[r2SCAN on HSE06 geometries] Si, Zn-Co pair (Zn_Si–Co_i), charge 0, spin 1/2, about Cs symmetry, nucleus: Si with 3 Si at 2.33 to 2.35 Å, 1 Co at 2.59 Å and 1 Zn at 2.60 Å, 2.59 Å from the atom with the most spin (remark: the ground state is unsure; may be spin-contaminated; the isotropic part lacks core polarization): Fermi-contact hyperfine coupling a for silicon-29 = 41.7 MHz, axial component b of the ²⁹Si hyperfine tensor (A∥ = a + 2b) = 21.6 MHz
[LAK on r2SCAN geometries] amorphous mixed oxide of indium, gallium and zinc in the atomic proportions 4:2:3, H atom (neighbours In at 1.89 Å (which has 4 O), In at 1.91 Å (4 O); nearest O at 2.78 and 2.85 Å) at an O vacancy holding one H (charge 0; as H on metal; the missing O was bonded to 3 In; nearest metals In at 2.1 Å, In at 2.2 Å, In at 2.3 Å, Ga at 3.0 Å and Zn at 3.4 Å) (remark: a learned potential made the glass; it may ionize in a larger cell; this form is never the stable one in HSE06): spin-up minus spin-down s-electron count in the atomic PAW sphere = 0.007 electrons
[DFT-PBEsol] Ni in Fm-3m, in tension along [100], other stresses relaxed: minimum acoustic wave modulus ρv_min² (12.5% strain in tension) = 7.9 GPa
[DFT-PBEsol] a 4-atom Sb cluster on TiN(111), with a full layer of O in the places of the next N, unreacted with the surface (remark: the same calculation in r2SCAN+rVV10 missed its lab check; an idealized termination; the flat form isn't level): E_upright/heaped − E_flat = -0.87 eV
[optB88-vdW//rev-vdW-DF2] Ta(CH3O)(NH2)* decomposition to Ta(NH2)* and CH3O* over the N-terminated (10-11) facet of epsilon-TaN (remark: this method puts whole depositions too far uphill): reaction energy with each species adsorbed separately = 0.16 eV
[r2SCAN+rVV10] Si40O70 model of amorphous SiOₓ with x = 1.75, one N2 molecule (remark: not checked against measurements; the glass is a bond-switching model): insertion energy at the most favorable site (from the gas phase, negative when bound, median across 5 cells) = -0.31 eV, ZPE-corrected solution energy at the most stable site (relative to the free gas, negative if bound, median of 5 cells) = -0.29 eV
[DFT-HSE06] extra O atom at an interstitial site near the amorphous HfO2/amorphous InGaZnO4 interface, site 0.7 Å deep on the a-InGaZnO4 side of interface 2, coordination 1 Hf + 1 In + 1 O for q = +1, 2 Hf + 1 In for q = -2 (remark: one site in one model; the glass itself may hold the carrier; the defect moves or rebonds away from this site; this method missed its lab check; includes rebonding): offset ΔQ of the potential energy minima in the configuration coordinate diagram, 0/-2 = 13.2 amu^½ Å
[DFT-HSE06] gallium nitride GaN, In-Mn pair (In_Ga–Mn_Ga), charge -1, spin 5/2, about Cs symmetry, nucleus: Mn with 4 N at 2.06 to 2.07 Å, part of the defect and with the most spin: net spin within the atom's Voronoi cell = 4.557 electrons, site-projected net spin of s character (PAW sphere) = 0.028 electrons, site-projected net spin of p character (PAW sphere) = 0.073 electrons, d contribution to the site's PAW-sphere spin magnetisation = 4.293 electrons
[HSE06 at r2SCAN's lattice] aluminum nitride AlN, Y-N pair (Y_Al–N_i), charge -1, Cs symmetry, local vibrational mode: the 2nd highest of 2, mainly a stretch of Al-N (remark: may lie within the host's longitudinal optical band): ω_harm = 918 cm⁻¹
[PBE0-D3(BJ)/SMD//B3LYP-D4] the aqueous cleavage of the P-O bond of PO(OH)2-OPO(OH)2 (a cluster model of phosphosilicate glass) by HF, 3 further explicit waters, etchant at 1 mol/L, an alternative to the lowest path found, associative path (remark: this method missed its lab check; rough, as a constrained structure stands in for a saddle): maximum Gibbs energy rise from the reactants or any minimum to a later transition state at 25 °C = 99.5 kJ mol⁻¹
[RPBE ΔSCF on r2SCAN+rVV10 geometries] pristine cobalt (0001) substrate, Ti atom (in Cl2Ti; bonded to 2 Cl, and to 4 Co of the surface) of the adsorbed product of the step TiCl3* → TiCl2* + Cl* (earlier: TiCl4 dissociates at its bond to Cl), coverage 1.19 × 10¹⁴ cm⁻² (remark: not checked against measurements; the product may have lower forms; about the mean of a spin-split line; less sure for a transition metal in a compound): XPS chemical shift of Ti 2p3/2 vs. Ti bonded to 4 Cl in TiCl4(g) (adsorbate-free surface work function added) = -5.61 eV
[r2SCAN + Kubo-Greenwood on PBEsol geometries] Rh in Fm-3m, random distribution of Pt on the Rh sublattice, N_defects/N_sites = 25.0/100, static ions, directional average (remark: spin-orbit coupling, which is left out, would probably raise it): residual electrical resistivity = 4.0 uOhm cm, residual resistivity per unit defect concentration = 0.16 μΩ cm per % of sites
[r2SCAN+rVV10] lone Al adatom at a square-microfaceted A step on Mg(0001) (remark: this method missed its lab check on metal adatoms; the adatom is metastable, as it's lower once it enters or rearranges the surface): adatom adsorption energy at the lower step edge, referenced to the isolated atom (negative if bound) = -3.320 eV
[optB88-vdW//rev-vdW-DF2] reaction Ti(CH3NCH2)(N(CH3)2)Cl2* → Ti(N(CH3)2)Cl2* + CH3NCH2* on Si-terminated C49-TiSi2(021) (axes a < c < b) (remark: this method puts whole depositions too far uphill): reaction energy with each species adsorbed separately = 0.17 eV
[HSE06 ΔSCF on r2SCAN+rVV10 geometries] bare Ge(100), with buckled dimers (p(2×2)), Mo atom (bonded to O and 4 Cl) of intact adsorbed MoOCl4, coverage 0.78 per nm² (remark: its lab check passed, but had no case like this; its calibration, in a metal, may not carry over; at best metastable, as a reacted form is lower; less sure, as electrons probably drifted into a level that the hole pulls down; less sure for a transition metal in a compound): Mo 3d5/2 core-level binding energy (CLBE, from the surface's pre-adsorption vacuum level, aligned to one measured peak) = 235.51 eV
[DFT-HSE06] monoclinic ZrO2, Cl-H pair (Cl_O–H_i), charge +1, spin 1/2, on the O site with 3 Zr at a mean 2.09 Å, about C1 symmetry, nucleus: O with 4 Zr at 2.11 to 2.30 Å, 2.11 Å from the atom with the most spin (remark: this charge is never the stable one): isotropic hyperfine interaction with the oxygen-17 nucleus = 1.09 MHz, ¹⁷O anisotropic hfi parameter (A∥ − a)/2 = -7.71 MHz, eQV_zz/h at the ¹⁷O nucleus = -0.54 MHz, nuclear quadrupole coupling asymmetry η = 0.74, net spin within the atom's Voronoi cell = 0.074 electrons, site-projected net spin of p character (PAW sphere) = 0.019 electrons
[PBEsol ΔSCF on r2SCAN geometries] rhombohedral perovskite LaAlO3, Hf-Sr pair (Hf_Al–Sr_La), charge 0, atom: Sr with 12 O at 2.54 to 3.00 Å and 2 Al at 3.18 to 3.24 Å, part of the defect (remark: such values missed their lab check, which had only other elements): Sr 3d core-level shift with respect to Sr_La in the -1 charge state = 0.21 eV
[r2SCAN+rVV10] initially bare ZrN(100) with 7.2 N per 100 Å² replaced by O, 0.84 nm^2 surface supercell (remark: from a provisional projection): initial-state average ICOHP of the back bonds to N left unbroken, for surface Zr that gains 1 added O neighbors = -3.19 eV, bond-averaged ICOHP for intact back bonds from surface Zr with 1 added O to neighboring N, after modification = -3.26 eV
[r2SCAN ΔSCF] amorphous In-Ga-Zn oxide (In:Ga:Zn = 1:1:4), O atom (neighbours Zn at 1.94 Å (which has 5 O), Zn at 2.02 Å (4 O), In at 2.08 Å (5 O), Zn at 2.19 Å (4 O); 2.21 Å from the defect) at an O vacancy with one H 4.2 Å away (charge -1; as H on metal; the missing O was bonded to 1 In and 3 Zn; the metals nearest to the vacant site are Ga at 1.5 Å, In at 1.8 Å, Zn at 2.5 Å, Zn at 2.6 Å and Zn at 3.3 Å) (remark: not checked against measurements; a learned potential made the glass; metals trap two of the electrons, and in HSE06 such forms are almost never as stable as charge +1; without the cell's charged background, about 0.2 eV higher per unit of positive charge): ΔBE(O 1s) relative to the O mean in the defect-free film = -1.39 eV
[PBEsol on HSE06 geometries] rutile GeO2 in P42/mnm, As-F pair (As_Ge–F_O), charge +1, spin 1/2, about Cs symmetry, nucleus: As with 5 O at 1.78 to 1.94 Å, part of the defect and with the most spin (remark: this charge is never the stable one): eQV_zz/h at the ⁷⁵As nucleus = -45.5 MHz, net spin within the atom's Voronoi cell = 0.295 electrons
[DFT-PBEsol] bare Mo(110), band of the wag of CH2 bonded to three Mo (one mode per cell) at the reacting site after the step Me* → CH2* + H* (earlier: Me is adsorbed alone), 1.1 nm² cell (remark: such values missed their lab check in r2SCAN+rVV10; the product may have lower forms): harmonic vibrational wavenumber ν̃ = 647 cm⁻¹
[HSE06 on r2SCAN geometries] amorphous InGaO_x (In/Ga = 1/2), Ga atom (bonded to 5 O; to 4 O without the defect; 3.21 Å from the defect) at an O vacancy (charge 0; the missing O was bonded to 3 Ga; nearest metals Ga at 1.5 Å, Ga at 1.5 Å, Ga at 2.4 Å, Ga at 3.0 Å and Ga at 3.0 Å) (remark: such values missed their lab check; a learned potential made the glass): C_Q (e²qQ/h) of ⁷¹Ga = -20.8 MHz
[r2SCAN with half a core hole] amorphous InGaZnO4 quenched at 270 K/ps, O atom (neighbours Ga at 1.78 Å (which has 4 O), Zn at 1.89 Å (4 O), Zn at 1.96 Å (6 O); 3.32 Å from the defect) at an O vacancy (charge +2; the missing O was bonded to 1 Ga and 2 Zn; nearest metals Ga at 2.0 Å, Ga at 3.0 Å, Zn at 3.0 Å, Zn at 3.0 Å and Ga at 3.1 Å), 1 eV broadening, energies calibrated against the measured ZnO peak (remark: such values missed their lab check; a learned potential made the glass; includes a lasting rearrangement of the glass): E_onset (O K-edge, σ = 0.25 Mb) = 531.99 eV, intensity-weighted mean energy of the O K-edge absorption (528–548 eV) = 538.97 eV, photon energy of the 1st of 3 absorption maxima at the oxygen K edge = 533.9 eV, energy of the 2nd of 3 maxima in the oxygen K-edge X-ray absorption spectrum = 537.1 eV, position of the 3rd of 3 oxygen K-edge X-ray absorption peaks = 541.9 eV
[ωB97M-V/C-PCM//B3LYP-D4] aqueous-phase reaction of HF2⁻ and NH4⁺ with the silicon cluster model SiH2F-SiH3 that breaks the Si–Si bond, reactants plus 3 explicit H2O, preformed etchant complex conc. 1 M, associative mechanism, alt. to lowest path found (remark: this method missed its lab check): maximum Gibbs energy rise from the reactants or any minimum to a later transition state at 25 °C = 81.8 kJ mol⁻¹